Relaxed structures from a DFT study of these cases:
- a 2-atom In cluster on 4H-SiC(0001), with one H on each top Si atom
- a single In adatom on 4H-SiC(0001), with one H on each top Si atom
- a 3-atom In cluster on 4H-SiC(0001), with one H on each top Si atom
- a 4-atom In cluster on 4H-SiC(0001), with one H on each top Si atom

They can include metastable forms and reference structures, such as a clean host or a free molecule. Learned potentials proposed many of the starting structures, and made any amorphous part.

A slab (C48H24In2Si48, net moment 2 μB), relaxed in r2SCAN+rVV10 with the first 36 atoms held:
122
Lattice="10.6518 0 0 -5.3259 9.2248 0 0 0 29.3" pbc="T T F"
H 0 0 2
H 5.326 0 2
H 2.663 1.537 2
H 7.989 1.537 2
H 0 3.075 2
H 5.326 3.075 2
H -2.663 4.612 2
H 2.663 4.612 2
H 0 6.15 2
H 5.326 6.15 2
H -2.663 7.687 2
H 2.663 7.687 2
C 0 0 3.098
C 5.326 0 3.098
C 2.663 1.537 3.098
C 7.989 1.537 3.098
C 0 3.075 3.098
C 5.326 3.075 3.098
C -2.663 4.612 3.098
C 2.663 4.612 3.098
C 0 6.15 3.098
C 5.326 6.15 3.098
C -2.663 7.687 3.098
C 2.663 7.687 3.098
Si 3.551 0 3.729
Si 8.876 0 3.729
Si 0.888 1.537 3.729
Si 6.214 1.537 3.729
Si -1.775 3.075 3.729
Si 3.551 3.075 3.729
Si 0.888 4.612 3.729
Si 6.214 4.612 3.729
Si -1.775 6.15 3.729
Si 3.551 6.15 3.729
Si -4.438 7.687 3.729
Si 0.888 7.687 3.729
C 3.551 0 5.617
C 8.877 0 5.617
C 0.888 1.537 5.617
C 6.214 1.538 5.617
C -1.775 3.075 5.617
C 3.551 3.075 5.617
C 0.888 4.612 5.617
C 6.214 4.612 5.617
C -1.775 6.15 5.617
C 3.551 6.15 5.617
C -4.438 7.687 5.617
C 0.888 7.687 5.617
Si 0 0 6.245
Si 5.327 0 6.245
Si 2.663 1.537 6.245
Si 7.989 1.538 6.245
Si 0 3.075 6.245
Si 5.326 3.075 6.246
Si -2.663 4.612 6.245
Si 2.663 4.612 6.245
Si 0 6.15 6.244
Si 5.326 6.15 6.246
Si -2.663 7.687 6.245
Si 2.663 7.687 6.245
C 0 -0.001 8.129
C 5.327 0.001 8.129
C 2.663 1.537 8.129
C 7.989 1.538 8.128
C 0.001 3.075 8.128
C 5.326 3.075 8.129
C -2.663 4.612 8.129
C 2.664 4.612 8.129
C 0.001 6.149 8.128
C 5.326 6.15 8.13
C -2.663 7.687 8.129
C 2.663 7.688 8.129
Si 1.775 0.001 8.762
Si 7.102 0.001 8.765
Si -0.888 1.538 8.763
Si 4.438 1.538 8.765
Si 1.776 3.075 8.764
Si 7.101 3.074 8.764
Si -0.887 4.611 8.76
Si 4.438 4.612 8.766
Si -3.551 6.149 8.762
Si 1.777 6.149 8.762
Si -0.886 7.688 8.758
Si 4.438 7.687 8.765
C 1.774 0.001 10.656
C 7.102 0.001 10.656
C -0.888 1.538 10.654
C 4.438 1.538 10.657
C 1.776 3.075 10.655
C 7.1 3.075 10.656
C -0.889 4.611 10.652
C 4.438 4.612 10.657
C -3.551 6.149 10.656
C 1.777 6.15 10.656
C -0.886 7.689 10.652
C 4.439 7.688 10.658
Si -2.662 7.688 11.247
Si 5.328 0.003 11.276
Si 10.65 0.002 11.276
Si 2.663 1.539 11.276
Si 7.99 1.538 11.275
Si 0.001 3.073 11.272
Si 5.325 3.075 11.277
Si -2.662 4.61 11.272
Si 2.663 4.611 11.276
Si 0 6.149 11.252
Si 5.324 6.15 11.277
Si 2.663 7.688 11.275
H 0.007 0.002 12.767
H 2.658 1.532 12.767
H 7.991 1.538 12.765
H -0.002 3.08 12.763
H 5.326 3.075 12.767
H -2.648 4.62 12.768
H 2.656 4.613 12.766
H -0.007 6.152 12.757
H 5.33 6.152 12.768
H -2.635 7.674 12.754
H 2.66 7.687 12.765
H -0.004 9.216 12.766
In -0.929 5.729 15.114
In -2.978 7.93 15.081

A slab (C48H24In2Si48, net moment 2 μB), relaxed in r2SCAN+rVV10 with the first 36 atoms held:
122
Lattice="10.6518 0 0 -5.3259 9.2248 0 0 0 29.3" pbc="T T F"
H 0 0 2
H 5.326 0 2
H 2.663 1.537 2
H 7.989 1.537 2
H 0 3.075 2
H 5.326 3.075 2
H -2.663 4.612 2
H 2.663 4.612 2
H 0 6.15 2
H 5.326 6.15 2
H -2.663 7.687 2
H 2.663 7.687 2
C 0 0 3.098
C 5.326 0 3.098
C 2.663 1.537 3.098
C 7.989 1.537 3.098
C 0 3.075 3.098
C 5.326 3.075 3.098
C -2.663 4.612 3.098
C 2.663 4.612 3.098
C 0 6.15 3.098
C 5.326 6.15 3.098
C -2.663 7.687 3.098
C 2.663 7.687 3.098
Si 3.551 0 3.729
Si 8.876 0 3.729
Si 0.888 1.537 3.729
Si 6.214 1.537 3.729
Si -1.775 3.075 3.729
Si 3.551 3.075 3.729
Si 0.888 4.612 3.729
Si 6.214 4.612 3.729
Si -1.775 6.15 3.729
Si 3.551 6.15 3.729
Si -4.438 7.687 3.729
Si 0.888 7.687 3.729
C 3.551 -0.001 5.617
C 8.876 0 5.617
C 0.888 1.537 5.617
C 6.214 1.537 5.617
C -1.775 3.074 5.617
C 3.551 3.074 5.617
C 0.888 4.612 5.617
C 6.214 4.612 5.617
C -1.776 6.149 5.617
C 3.551 6.149 5.617
C -4.438 7.687 5.617
C 0.888 7.687 5.617
Si 2.663 1.536 6.246
Si 7.988 1.536 6.245
Si 0 3.073 6.245
Si 5.326 3.073 6.245
Si 2.663 4.611 6.244
Si 7.988 4.611 6.245
Si -0.001 6.148 6.244
Si 5.326 6.149 6.245
Si -2.664 7.686 6.245
Si 2.663 7.686 6.245
Si -5.326 9.223 6.245
Si -0.001 9.223 6.245
C 2.662 1.535 8.129
C 7.988 1.535 8.129
C -0.001 3.072 8.129
C 5.325 3.072 8.129
C 2.663 4.61 8.128
C 7.988 4.61 8.13
C -0.001 6.147 8.128
C 5.325 6.148 8.129
C -2.664 7.685 8.129
C 2.663 7.686 8.128
C -0.001 9.223 8.129
C 5.325 9.223 8.129
Si 4.437 1.535 8.766
Si 9.762 1.534 8.765
Si 1.773 3.07 8.762
Si 7.1 3.072 8.766
Si -0.89 4.608 8.762
Si 4.439 4.609 8.762
Si 1.775 6.149 8.758
Si 7.1 6.147 8.767
Si -0.89 7.686 8.762
Si 4.438 7.685 8.765
Si -3.552 9.222 8.766
Si 1.774 9.223 8.765
C 4.437 1.535 10.659
C 9.763 1.534 10.656
C 1.774 3.072 10.656
C 7.1 3.073 10.658
C -0.889 4.609 10.656
C 4.439 4.611 10.656
C 7.1 6.147 10.659
C 1.776 6.15 10.652
C -0.889 7.686 10.656
C 4.438 7.685 10.657
C -3.552 9.223 10.658
C 1.774 9.223 10.657
Si 2.662 4.611 11.248
Si 0 6.148 11.248
Si 2.663 1.535 11.277
Si 7.989 1.536 11.276
Si -0.002 3.071 11.275
Si 5.326 3.072 11.277
Si 7.987 4.611 11.277
Si 5.325 6.15 11.277
Si -2.665 7.686 11.278
Si 2.664 7.689 11.275
Si 0 9.224 11.277
Si 5.325 9.224 11.277
H 2.659 1.543 12.768
H 7.989 1.535 12.766
H 0.002 3.078 12.767
H 5.321 3.077 12.768
H -2.656 4.611 12.768
H 2.66 4.622 12.751
H 5.319 6.144 12.768
H 0.009 6.152 12.751
H -2.658 7.684 12.768
H 2.657 7.676 12.766
H -0.001 9.216 12.768
H 5.324 9.224 12.766
In 2.592 4.503 15.153
In -0.003 6.025 15.159

A slab (C48H24In2Si48, net moment 1.9 μB), relaxed in PBEsol with the first 36 atoms held:
122
Lattice="10.6518 0 0 -5.3259 9.2248 0 0 0 29.3" pbc="T T F"
H 0 0 2
H 5.326 0 2
H 2.663 1.537 2
H 7.989 1.537 2
H 0 3.075 2
H 5.326 3.075 2
H -2.663 4.612 2
H 2.663 4.612 2
H 0 6.15 2
H 5.326 6.15 2
H -2.663 7.687 2
H 2.663 7.687 2
C 0 0 3.098
C 5.326 0 3.098
C 2.663 1.537 3.098
C 7.989 1.537 3.098
C 0 3.075 3.098
C 5.326 3.075 3.098
C -2.663 4.612 3.098
C 2.663 4.612 3.098
C 0 6.15 3.098
C 5.326 6.15 3.098
C -2.663 7.687 3.098
C 2.663 7.687 3.098
Si 3.551 0 3.729
Si 8.876 0 3.729
Si 0.888 1.537 3.729
Si 6.214 1.537 3.729
Si -1.775 3.075 3.729
Si 3.551 3.075 3.729
Si 0.888 4.612 3.729
Si 6.214 4.612 3.729
Si -1.775 6.15 3.729
Si 3.551 6.15 3.729
Si -4.438 7.687 3.729
Si 0.888 7.687 3.729
C 3.551 0 5.618
C 8.877 0 5.618
C 0.888 1.536 5.618
C 6.214 1.538 5.618
C -1.775 3.075 5.617
C 3.551 3.075 5.618
C 0.888 4.612 5.618
C 6.214 4.612 5.618
C -1.775 6.15 5.617
C 3.551 6.15 5.618
C -4.438 7.687 5.617
C 0.888 7.688 5.618
Si 0 0 6.246
Si 5.327 0 6.246
Si 2.664 1.538 6.247
Si 7.989 1.537 6.247
Si 0.001 3.074 6.246
Si 5.326 3.075 6.247
Si -2.663 4.612 6.244
Si 2.663 4.612 6.248
Si 0.001 6.15 6.245
Si 5.326 6.149 6.246
Si -2.663 7.687 6.244
Si 2.663 7.687 6.248
C 5.327 0.001 8.133
C 2.664 1.537 8.133
C 7.99 1.537 8.132
C 0.002 3.074 8.131
C 5.326 3.075 8.134
C -2.663 4.611 8.13
C 2.663 4.612 8.134
C 0.001 6.149 8.131
C 5.325 6.149 8.133
C -2.663 7.687 8.131
C 2.663 7.687 8.134
C -5.326 9.224 8.132
Si 1.775 0.001 8.761
Si 7.102 0 8.766
Si -0.887 1.537 8.764
Si 4.439 1.537 8.767
Si 1.776 3.075 8.765
Si 7.101 3.074 8.764
Si -0.886 4.61 8.758
Si 4.438 4.612 8.767
Si 1.776 6.149 8.767
Si 7.1 6.148 8.758
Si -0.886 7.688 8.757
Si 4.439 7.686 8.766
C 1.774 0.001 10.66
C 7.103 0 10.662
C -0.888 1.538 10.658
C 4.438 1.536 10.664
C 1.776 3.074 10.661
C 7.1 3.072 10.661
C -0.887 4.609 10.653
C 4.438 4.611 10.662
C 1.775 6.149 10.667
C 7.1 6.147 10.655
C -0.885 7.688 10.654
C 4.438 7.686 10.663
Si -2.662 7.686 11.239
Si 5.328 0.001 11.279
Si 10.65 0 11.274
Si 2.663 1.538 11.279
Si 7.99 1.537 11.279
Si 0.001 3.072 11.275
Si 5.325 3.075 11.28
Si -2.662 4.61 11.258
Si 2.663 4.609 11.28
Si -0.004 6.147 11.259
Si 5.325 6.148 11.278
Si 2.664 7.688 11.281
H 2.655 1.526 12.786
H 7.995 1.543 12.782
H -0.008 3.086 12.78
H 5.331 3.077 12.784
H -2.642 4.636 12.782
H 2.666 4.607 12.784
H -0.04 6.143 12.787
H 5.349 6.155 12.785
H -2.605 7.645 12.774
H 2.665 7.69 12.785
H -5.307 9.222 12.785
H -0.004 9.211 12.783
In -1.48 5.7 14.861
In -3.383 8.053 14.871

A slab (C48H24In2Si48, net moment 1.9 μB), relaxed in rev-vdW-DF2 with the first 36 atoms held:
122
Lattice="10.6518 0 0 -5.3259 9.2248 0 0 0 29.3" pbc="T T F"
H 0 0 2
H 5.326 0 2
H 2.663 1.537 2
H 7.989 1.537 2
H 0 3.075 2
H 5.326 3.075 2
H -2.663 4.612 2
H 2.663 4.612 2
H 0 6.15 2
H 5.326 6.15 2
H -2.663 7.687 2
H 2.663 7.687 2
C 0 0 3.098
C 5.326 0 3.098
C 2.663 1.537 3.098
C 7.989 1.537 3.098
C 0 3.075 3.098
C 5.326 3.075 3.098
C -2.663 4.612 3.098
C 2.663 4.612 3.098
C 0 6.15 3.098
C 5.326 6.15 3.098
C -2.663 7.687 3.098
C 2.663 7.687 3.098
Si 3.551 0 3.729
Si 8.876 0 3.729
Si 0.888 1.537 3.729
Si 6.214 1.537 3.729
Si -1.775 3.075 3.729
Si 3.551 3.075 3.729
Si 0.888 4.612 3.729
Si 6.214 4.612 3.729
Si -1.775 6.15 3.729
Si 3.551 6.15 3.729
Si -4.438 7.687 3.729
Si 0.888 7.687 3.729
C 3.551 0 5.624
C 8.877 0 5.624
C 0.888 1.537 5.624
C 6.214 1.538 5.624
C -1.775 3.075 5.624
C 3.551 3.075 5.624
C 0.888 4.612 5.624
C 6.214 4.612 5.624
C -1.775 6.15 5.624
C 3.551 6.15 5.625
C -4.438 7.687 5.624
C 0.888 7.687 5.624
Si 0 0 6.259
Si 5.327 0 6.259
Si 2.663 1.538 6.259
Si 7.989 1.537 6.259
Si 0.001 3.074 6.259
Si 5.326 3.075 6.259
Si -2.663 4.612 6.258
Si 2.663 4.612 6.259
Si 0.001 6.15 6.258
Si 5.326 6.149 6.259
Si -2.663 7.687 6.258
Si 2.664 7.687 6.259
C 5.327 0.001 8.15
C 7.989 1.537 8.15
C 0.001 3.074 8.15
C -2.663 4.611 8.15
C 0.001 6.149 8.15
C -2.663 7.687 8.149
C 0 -0.001 8.15
C 2.664 1.538 8.15
C 5.326 3.075 8.15
C 2.663 4.612 8.15
C 5.326 6.149 8.15
C 2.664 7.687 8.151
Si 1.775 0.001 8.786
Si 7.102 0 8.789
Si -0.888 1.538 8.788
Si 4.439 1.537 8.789
Si 1.775 3.075 8.789
Si 7.101 3.073 8.789
Si -0.887 4.61 8.786
Si 4.438 4.612 8.79
Si 1.777 6.149 8.788
Si 7.101 6.148 8.784
Si -0.886 7.688 8.782
Si 4.439 7.686 8.79
C 1.775 0.001 10.689
C 7.102 -0.001 10.689
C -0.888 1.537 10.688
C 4.438 1.537 10.691
C 1.775 3.075 10.689
C 7.1 3.073 10.69
C -0.887 4.61 10.688
C 4.438 4.611 10.69
C 1.777 6.149 10.691
C 7.101 6.148 10.688
C -0.885 7.689 10.686
C 4.439 7.686 10.692
Si 5.328 0.002 11.314
Si 10.65 0 11.314
Si 2.664 1.539 11.314
Si 7.989 1.536 11.314
Si 0.001 3.072 11.314
Si 5.326 3.074 11.316
Si 2.663 4.61 11.316
Si 7.989 4.609 11.307
Si -0.001 6.149 11.294
Si 5.325 6.148 11.314
Si -2.662 7.687 11.284
Si 2.663 7.688 11.316
H 0.007 0.002 12.816
H 2.66 1.536 12.815
H 7.989 1.533 12.814
H -0.001 3.077 12.815
H 5.327 3.076 12.816
H -2.654 4.621 12.814
H 2.662 4.611 12.816
H 5.339 6.148 12.816
H -0.003 6.155 12.81
H -2.637 7.674 12.802
H 2.663 7.688 12.816
H -0.002 9.219 12.815
In -3.183 7.982 15.137
In -1.022 5.747 15.156

A slab (C48H24In3Si48, net moment 1 μB), relaxed in r2SCAN+rVV10 with the first 36 atoms held:
123
Lattice="10.6518 0 0 -5.3259 9.2248 0 0 0 29.3" pbc="T T F"
H 0 0 2
H 5.326 0 2
H 2.663 1.537 2
H 7.989 1.537 2
H 0 3.075 2
H 5.326 3.075 2
H -2.663 4.612 2
H 2.663 4.612 2
H 0 6.15 2
H 5.326 6.15 2
H -2.663 7.687 2
H 2.663 7.687 2
C 0 0 3.098
C 5.326 0 3.098
C 2.663 1.537 3.098
C 7.989 1.537 3.098
C 0 3.075 3.098
C 5.326 3.075 3.098
C -2.663 4.612 3.098
C 2.663 4.612 3.098
C 0 6.15 3.098
C 5.326 6.15 3.098
C -2.663 7.687 3.098
C 2.663 7.687 3.098
Si 3.551 0 3.729
Si 8.876 0 3.729
Si 0.888 1.537 3.729
Si 6.214 1.537 3.729
Si -1.775 3.075 3.729
Si 3.551 3.075 3.729
Si 0.888 4.612 3.729
Si 6.214 4.612 3.729
Si -1.775 6.15 3.729
Si 3.551 6.15 3.729
Si -4.438 7.687 3.729
Si 0.888 7.687 3.729
C 3.55 -0.001 5.616
C 8.876 -0.001 5.616
C 0.887 1.537 5.617
C 6.213 1.537 5.616
C -1.775 3.075 5.617
C 3.551 3.074 5.617
C 0.888 4.611 5.617
C 6.214 4.612 5.617
C -1.775 6.149 5.617
C 3.551 6.149 5.617
C -4.439 7.687 5.616
C 0.887 7.686 5.616
Si 2.662 1.536 6.245
Si 7.988 1.537 6.244
Si 0 3.074 6.245
Si 5.325 3.074 6.246
Si 2.663 4.611 6.246
Si 7.988 4.611 6.246
Si 0 6.148 6.245
Si 5.326 6.148 6.245
Si -2.664 7.686 6.244
Si 2.662 7.685 6.244
Si -0.001 9.224 6.244
Si 5.325 9.223 6.245
C 2.662 1.536 8.128
C 7.988 1.536 8.127
C -0.001 3.073 8.128
C 5.325 3.073 8.13
C 2.662 4.61 8.13
C 7.988 4.611 8.13
C 0 6.147 8.128
C 5.325 6.147 8.129
C -2.664 7.685 8.128
C 2.662 7.684 8.127
C -0.001 9.223 8.127
C 5.325 9.223 8.127
Si 4.436 1.536 8.763
Si 9.764 1.535 8.763
Si 1.774 3.073 8.766
Si 7.1 3.073 8.765
Si -0.889 4.609 8.766
Si 4.437 4.61 8.767
Si 1.774 6.147 8.766
Si 7.1 6.147 8.765
Si -0.889 7.683 8.759
Si 4.437 7.684 8.763
Si -3.552 9.222 8.763
Si 1.776 9.221 8.758
C 4.437 1.537 10.657
C 9.763 1.536 10.654
C 1.774 3.074 10.658
C 7.1 3.074 10.659
C -0.888 4.61 10.658
C 4.438 4.611 10.658
C 1.775 6.149 10.659
C 7.101 6.148 10.659
C -0.887 7.683 10.651
C 4.439 7.685 10.653
C -3.551 9.223 10.654
C 1.776 9.221 10.651
Si 0 9.223 11.249
Si 2.66 1.536 11.272
Si 7.988 1.535 11.258
Si -0.001 3.073 11.278
Si 5.324 3.075 11.28
Si -2.661 4.611 11.277
Si 2.664 4.611 11.278
Si 0.001 6.147 11.278
Si 5.325 6.15 11.278
Si -2.662 7.688 11.261
Si 2.666 7.686 11.272
Si 5.324 9.223 11.273
H 10.644 0.002 12.765
H 2.657 1.526 12.767
H 7.97 1.523 12.758
H -0.005 3.064 12.768
H 5.32 3.067 12.77
H -2.663 4.611 12.767
H 2.663 4.61 12.767
H -0.006 6.157 12.768
H 5.325 6.154 12.767
H -2.656 7.693 12.762
H 2.662 7.704 12.766
H -0.015 9.208 12.751
In 5.42 0.15 15.035
In 8.43 0.702 15.108
In -2.92 8.843 15.07

A slab (C48H24In3Si48, net moment 1 μB), relaxed in r2SCAN+rVV10 with the first 36 atoms held:
123
Lattice="10.6518 0 0 -5.3259 9.2248 0 0 0 29.3" pbc="T T F"
H 0 0 2
H 5.326 0 2
H 2.663 1.537 2
H 7.989 1.537 2
H 0 3.075 2
H 5.326 3.075 2
H -2.663 4.612 2
H 2.663 4.612 2
H 0 6.15 2
H 5.326 6.15 2
H -2.663 7.687 2
H 2.663 7.687 2
C 0 0 3.098
C 5.326 0 3.098
C 2.663 1.537 3.098
C 7.989 1.537 3.098
C 0 3.075 3.098
C 5.326 3.075 3.098
C -2.663 4.612 3.098
C 2.663 4.612 3.098
C 0 6.15 3.098
C 5.326 6.15 3.098
C -2.663 7.687 3.098
C 2.663 7.687 3.098
Si 3.551 0 3.729
Si 8.876 0 3.729
Si 0.888 1.537 3.729
Si 6.214 1.537 3.729
Si -1.775 3.075 3.729
Si 3.551 3.075 3.729
Si 0.888 4.612 3.729
Si 6.214 4.612 3.729
Si -1.775 6.15 3.729
Si 3.551 6.15 3.729
Si -4.438 7.687 3.729
Si 0.888 7.687 3.729
C 3.551 0 5.616
C 8.877 -0.001 5.617
C 0.888 1.537 5.616
C 6.213 1.537 5.617
C -1.775 3.075 5.617
C 3.551 3.075 5.617
C 0.888 4.612 5.616
C 6.214 4.612 5.617
C -1.775 6.149 5.616
C 3.551 6.149 5.617
C -4.438 7.687 5.617
C 0.888 7.687 5.617
Si 2.663 1.536 6.245
Si 7.988 1.536 6.244
Si 0 3.074 6.244
Si 5.325 3.074 6.244
Si -2.663 4.612 6.245
Si 2.663 4.611 6.245
Si -0.001 6.149 6.244
Si 5.325 6.149 6.244
Si -2.663 7.686 6.245
Si 2.663 7.686 6.244
Si -5.326 9.224 6.244
Si -0.001 9.223 6.244
C 2.662 1.536 8.128
C 7.988 1.536 8.127
C 0 3.074 8.127
C 5.325 3.073 8.128
C 2.662 4.611 8.127
C 7.988 4.611 8.128
C -0.001 6.148 8.127
C 5.325 6.148 8.127
C -2.663 7.686 8.127
C 2.662 7.685 8.127
C -0.001 9.223 8.127
C 5.326 9.223 8.127
Si 4.437 1.535 8.762
Si 9.764 1.536 8.759
Si 1.775 3.073 8.763
Si 7.1 3.073 8.76
Si -0.888 4.61 8.761
Si 4.437 4.611 8.761
Si 1.774 6.147 8.761
Si 7.1 6.148 8.762
Si -0.889 7.685 8.762
Si 4.437 7.685 8.761
Si -3.551 9.222 8.761
Si 1.773 9.222 8.759
C -0.888 1.536 10.652
C 4.437 1.535 10.654
C 1.775 3.073 10.655
C 7.1 3.074 10.654
C -0.888 4.611 10.653
C 4.437 4.612 10.653
C 1.774 6.147 10.652
C 7.1 6.149 10.653
C -0.888 7.685 10.654
C 4.437 7.686 10.653
C -3.55 9.223 10.653
C 1.774 9.223 10.652
Si 2.662 1.536 11.272
Si 7.989 1.535 11.255
Si 0 3.075 11.272
Si 5.323 3.074 11.266
Si -2.662 4.614 11.267
Si 2.662 4.611 11.271
Si 0 6.149 11.272
Si 5.325 6.149 11.272
Si -2.663 7.686 11.272
Si 2.662 7.684 11.265
Si -5.325 9.223 11.264
Si -0.001 9.223 11.272
H 5.332 0 12.762
H 10.647 0.002 12.758
H 2.663 1.535 12.762
H 7.992 1.53 12.758
H -0.008 3.07 12.762
H 5.327 3.074 12.759
H 2.664 4.613 12.761
H 7.988 4.609 12.759
H 0.001 6.147 12.761
H 5.325 6.15 12.762
H -2.666 7.686 12.761
H 2.661 7.691 12.758
In 7.231 2.75 15.249
In 8.876 0.083 15.281
In 8.045 1.441 17.673

A slab (C48H24In3Si48, net moment 1 μB), relaxed in r2SCAN+rVV10 with the first 36 atoms held:
123
Lattice="10.6518 0 0 -5.3259 9.2248 0 0 0 29.3" pbc="T T F"
H 0 0 2
H 5.326 0 2
H 2.663 1.537 2
H 7.989 1.537 2
H 0 3.075 2
H 5.326 3.075 2
H -2.663 4.612 2
H 2.663 4.612 2
H 0 6.15 2
H 5.326 6.15 2
H -2.663 7.687 2
H 2.663 7.687 2
C 0 0 3.098
C 5.326 0 3.098
C 2.663 1.537 3.098
C 7.989 1.537 3.098
C 0 3.075 3.098
C 5.326 3.075 3.098
C -2.663 4.612 3.098
C 2.663 4.612 3.098
C 0 6.15 3.098
C 5.326 6.15 3.098
C -2.663 7.687 3.098
C 2.663 7.687 3.098
Si 3.551 0 3.729
Si 8.876 0 3.729
Si 0.888 1.537 3.729
Si 6.214 1.537 3.729
Si -1.775 3.075 3.729
Si 3.551 3.075 3.729
Si 0.888 4.612 3.729
Si 6.214 4.612 3.729
Si -1.775 6.15 3.729
Si 3.551 6.15 3.729
Si -4.438 7.687 3.729
Si 0.888 7.687 3.729
C 3.551 0 5.617
C 8.876 -0.001 5.617
C 0.888 1.537 5.617
C 6.214 1.537 5.617
C -1.775 3.075 5.617
C 3.551 3.075 5.617
C 0.887 4.612 5.617
C 6.214 4.612 5.617
C -1.776 6.149 5.617
C 3.55 6.149 5.617
C -4.438 7.687 5.617
C 0.887 7.687 5.617
Si 2.663 1.536 6.245
Si 7.988 1.536 6.245
Si 0 3.074 6.245
Si 5.326 3.073 6.245
Si 2.662 4.611 6.245
Si 7.989 4.611 6.245
Si -0.001 6.149 6.245
Si 5.325 6.148 6.244
Si -2.663 7.686 6.245
Si 2.662 7.686 6.244
Si -5.326 9.224 6.244
Si -0.001 9.223 6.245
C 2.662 1.536 8.128
C 7.988 1.536 8.128
C -0.001 3.073 8.129
C 5.325 3.073 8.129
C 2.662 4.611 8.128
C 7.988 4.611 8.129
C -0.002 6.148 8.129
C 5.325 6.148 8.128
C -2.664 7.685 8.129
C 2.661 7.685 8.128
C -0.001 9.223 8.128
C 5.325 9.223 8.128
Si 4.437 1.534 8.762
Si 9.763 1.536 8.762
Si 1.774 3.072 8.763
Si 7.1 3.072 8.763
Si -0.889 4.61 8.764
Si 4.436 4.609 8.761
Si 1.773 6.147 8.762
Si 7.1 6.147 8.761
Si -0.889 7.685 8.764
Si 4.436 7.685 8.758
Si -3.551 9.222 8.761
Si 1.774 9.223 8.762
C 4.436 1.535 10.654
C 9.763 1.537 10.654
C 1.774 3.073 10.656
C 7.101 3.073 10.655
C -0.888 4.611 10.656
C 4.437 4.61 10.655
C 1.774 6.147 10.654
C 7.101 6.148 10.655
C -0.889 7.685 10.656
C 4.436 7.686 10.651
C -3.55 9.223 10.653
C 1.774 9.223 10.654
Si 0.001 0 11.263
Si 2.662 1.537 11.273
Si 7.988 1.536 11.273
Si 0 3.074 11.274
Si 5.325 3.071 11.269
Si 2.661 4.611 11.273
Si 7.989 4.61 11.273
Si -0.001 6.149 11.274
Si 5.325 6.15 11.255
Si -2.663 7.687 11.274
Si 2.66 7.686 11.266
Si -0.001 9.224 11.273
H 5.327 0 12.763
H 2.662 1.535 12.763
H 7.989 1.534 12.764
H -0.001 3.071 12.764
H 5.323 3.075 12.761
H 2.669 4.614 12.765
H 7.984 4.613 12.764
H 0.001 6.149 12.764
H 5.321 6.16 12.757
H -2.67 7.684 12.765
H 2.669 7.684 12.76
H 5.324 9.217 12.758
In 5.531 5.079 15.253
In 4.449 7.969 15.323
In 4.856 6.441 17.696

A slab (C48H24In3Si48, net moment 3 μB), relaxed in r2SCAN+rVV10 with the first 36 atoms held:
123
Lattice="10.6518 0 0 -5.3259 9.2248 0 0 0 29.3" pbc="T T F"
H 0 0 2
H 5.326 0 2
H 2.663 1.537 2
H 7.989 1.537 2
H 0 3.075 2
H 5.326 3.075 2
H -2.663 4.612 2
H 2.663 4.612 2
H 0 6.15 2
H 5.326 6.15 2
H -2.663 7.687 2
H 2.663 7.687 2
C 0 0 3.098
C 5.326 0 3.098
C 2.663 1.537 3.098
C 7.989 1.537 3.098
C 0 3.075 3.098
C 5.326 3.075 3.098
C -2.663 4.612 3.098
C 2.663 4.612 3.098
C 0 6.15 3.098
C 5.326 6.15 3.098
C -2.663 7.687 3.098
C 2.663 7.687 3.098
Si 3.551 0 3.729
Si 8.876 0 3.729
Si 0.888 1.537 3.729
Si 6.214 1.537 3.729
Si -1.775 3.075 3.729
Si 3.551 3.075 3.729
Si 0.888 4.612 3.729
Si 6.214 4.612 3.729
Si -1.775 6.15 3.729
Si 3.551 6.15 3.729
Si -4.438 7.687 3.729
Si 0.888 7.687 3.729
C 3.551 0 5.617
C 8.877 0 5.617
C 0.888 1.537 5.617
C 6.214 1.537 5.617
C -1.775 3.075 5.617
C 3.551 3.075 5.617
C 0.888 4.612 5.617
C 6.214 4.612 5.617
C -1.775 6.15 5.617
C 3.551 6.15 5.617
C -4.438 7.687 5.617
C 0.888 7.687 5.617
Si 0 0 6.245
Si 5.326 -0.001 6.245
Si 2.663 1.537 6.245
Si 7.989 1.537 6.245
Si 0 3.075 6.245
Si 5.326 3.075 6.244
Si -2.663 4.612 6.245
Si 2.663 4.612 6.245
Si 0 6.15 6.245
Si 5.326 6.15 6.245
Si -2.662 7.687 6.245
Si 2.663 7.687 6.245
C 0.001 0 8.128
C 5.327 -0.001 8.128
C 2.663 1.537 8.128
C 7.99 1.537 8.129
C 0 3.075 8.129
C 5.326 3.074 8.127
C -2.662 4.612 8.128
C 2.663 4.612 8.129
C 0 6.15 8.129
C 5.326 6.15 8.128
C -2.662 7.688 8.129
C 2.663 7.687 8.128
Si 1.775 -0.001 8.764
Si 7.101 -0.001 8.764
Si -0.887 1.537 8.764
Si 4.438 1.536 8.761
Si 1.775 3.074 8.763
Si 7.102 3.074 8.761
Si -0.887 4.612 8.763
Si 4.439 4.612 8.761
Si -3.55 6.15 8.761
Si 1.775 6.15 8.762
Si -0.887 7.687 8.764
Si 4.438 7.688 8.762
C 1.775 -0.001 10.656
C 7.101 -0.001 10.656
C -0.887 1.537 10.656
C 4.438 1.535 10.651
C 1.776 3.074 10.655
C 7.102 3.074 10.654
C -0.887 4.612 10.655
C 4.44 4.611 10.653
C -3.55 6.15 10.653
C 1.775 6.15 10.654
C -0.887 7.687 10.657
C 4.438 7.688 10.653
Si 5.326 0 11.272
Si 2.664 1.537 11.271
Si 7.989 1.537 11.272
Si 0 3.074 11.274
Si 5.326 3.072 11.263
Si -2.663 4.613 11.266
Si 2.664 4.613 11.265
Si 0.001 6.149 11.273
Si 5.326 6.151 11.27
Si -2.663 7.686 11.274
Si 2.664 7.687 11.273
Si -5.326 9.223 11.274
H 5.325 0.007 12.762
H 2.67 1.542 12.763
H 7.985 1.542 12.764
H 0.002 3.076 12.765
H 5.324 3.065 12.758
H 2.667 4.613 12.76
H 7.986 4.614 12.761
H 0.002 6.147 12.763
H 5.327 6.15 12.761
H -2.666 7.683 12.764
H 2.666 7.684 12.764
H 5.325 9.221 12.764
In 6.893 3.666 15.464
In 3.416 3.779 15.506
In 5.235 5.981 15.99
